Computed values

1. initial intermediate in aqueous-phase Si–O bond breaking by H2SO4 in the Si(OH)2F–OSi(OH)3 cluster model of SiO2, 3 further explicit waters, etchant at 1 mol/L, its parts already together, associative path; at this point: adduct: ωB97M-V/SMD//B3LYP-D4 Wiberg bond index (WBI) for the Si-O bond to the departing group 0.67, partial charge on the central Si from IAO population analysis 1.93 e, IAO partial charge of the leaving oxygen atom -1.02 e
2. the second transition state in the aqueous cleavage of the Si-O bond of SiF3-OSi(OH)3 (a cluster model of SiO2) by water (helped by HF), 3 further explicit waters, etchant at 1 mol/L, associative path; at this point: 2 H transfers: ωB97M-V/SMD//B3LYP-D4 Wiberg bond index (WBI) for the Si-O bond to the departing group 0.67, partial charge on the central Si from IAO population analysis 2.02 e, IAO partial charge of the leaving oxygen atom -1.02 e
3. intermediate in the aqueous cleavage of the Si-O bond of Si(OSiH3)F2-OSiH3 (a cluster model of SiO2) by HF with acetic acid, 3 further explicit waters, etchant at 1 mol/L, its parts already together, associative path; at this point: adduct: ωB97M-V/SMD//B3LYP-D4 Wiberg bond index (WBI) for the Si-O bond to the departing group 0.67, partial charge on the central Si from IAO population analysis 1.99 e, IAO partial charge of the leaving oxygen atom -1.00 e
4. first intermediate in the aqueous cleavage of the Si-O bond of Si(OH)2F-OSi(OH)3 (a cluster model of SiO2) by HF2⁻ with NH4⁺, 3 further explicit waters, etchant at 1 mol/L, its parts already together, associative path; at this point: adduct: ωB97M-V/SMD//B3LYP-D4 Wiberg bond index (WBI) for the Si-O bond to the departing group 0.67, partial charge on the central Si from IAO population analysis 1.95 e, IAO partial charge of the leaving oxygen atom -1.02 e
5. fourth transition state in the aqueous cleavage of the Si-O bond of Si(NH2)2(OH)-OSiH3 (a cluster model of silicon oxynitride) by HF2⁻, 3 further explicit waters, etchant at 1 mol/L, associative path; at this point: Si-O breaks: ωB97M-V/SMD//B3LYP-D4 Wiberg bond index (WBI) for the Si-O bond to the departing group 0.09, partial charge on the central Si from IAO population analysis 1.88 e, IAO partial charge of the leaving oxygen atom -1.11 e
6. first transition state in the aqueous cleavage of the Si-O bond of Si(OSiH3)2(NH2)-OSiH3 (a cluster model of silicon oxynitride) by OH⁻, 3 further explicit waters, etchant at 1 mol/L, associative path; at this point: Si-O forms: ωB97M-V/SMD//B3LYP-D4 Wiberg bond index (WBI) for the Si-O bond to the departing group 0.70, partial charge on the central Si from IAO population analysis 1.85 e, IAO partial charge of the leaving oxygen atom -1.01 e, WBI(Si–O, forming) 0.16
7. second transition state in the aqueous cleavage of the Si-O bond of Si(OH)-O at a corner of the prism Si6O9, on the edge between its two triangles, whose other corners bear H (a cluster model of SiO2) by F⁻, 3 further explicit waters, etchant at 1 mol/L, associative path; at this point: Si-O breaks: ωB97M-V/SMD//B3LYP-D4 Wiberg bond index (WBI) for the Si-O bond to the departing group 0.19, partial charge on the central Si from IAO population analysis 1.94 e, IAO partial charge of the leaving oxygen atom -1.03 e
8. the fifth transition state in the aqueous cleavage of the Si-O bond of SiF3-OSi(OH)3 (a cluster model of SiO2) by H2PO4⁻, 3 further explicit waters, etchant at 1 mol/L, associative path; at this point: Si-O breaks: ωB97M-V/SMD//B3LYP-D4 Wiberg bond index (WBI) for the Si-O bond to the departing group 0.14, partial charge on the central Si from IAO population analysis 1.98 e, IAO partial charge of the leaving oxygen atom -0.89 e
9. third intermediate in the aqueous cleavage of the Si-O bond of SiF3-OSi(NH2)3 (a cluster model of silicon oxynitride) by HF2⁻, 3 further explicit waters, etchant at 1 mol/L, associative path; at this point: adduct: ωB97M-V/SMD//B3LYP-D4 Wiberg bond index (WBI) for the Si-O bond to the departing group 0.56, partial charge on the central Si from IAO population analysis 1.97 e, IAO partial charge of the leaving oxygen atom -1.03 e
10. second intermediate in Si–O bond cleavage of Si(OSiH3)(OH)2-OSiH3 (SiO2 cluster model) by HF in water, 4 further explicit waters, etchant at 1 mol/L, associative path; at this point: adduct: ωB97M-V/SMD//B3LYP-D4 Wiberg bond index (WBI) for the Si-O bond to the departing group 0.67, partial charge on the central Si from IAO population analysis 1.92 e, IAO partial charge of the leaving oxygen atom -1.01 e, Wiberg index of the Si–F bond just formed 0.52
11. second transition state in the aqueous cleavage of the Si-O bond of Si(C2H5)(OH)2-OSiH3 (a cluster model of a low-k film or a silane's monolayer) by H3PO4, 3 further explicit waters, etchant at 1 mol/L, associative path; at this point: Si-O breaks and 3 H transfers: ωB97M-V/SMD//B3LYP-D4 Wiberg bond index (WBI) for the Si-O bond to the departing group 0.38, partial charge on the central Si from IAO population analysis 1.77 e, IAO partial charge of the leaving oxygen atom -0.88 e
12. the third transition state in the aqueous cleavage of the Si-O bond of Si(OSiH3)2(OH)-OSiH3 (a cluster model of SiO2) by NH3, 3 further explicit waters, etchant at 1 mol/L, associative path; at this point: 2 H transfers: ωB97M-V/SMD//B3LYP-D4 Wiberg bond index (WBI) for the Si-O bond to the departing group 0.55, partial charge on the central Si from IAO population analysis 1.78 e, IAO partial charge of the leaving oxygen atom -1.01 e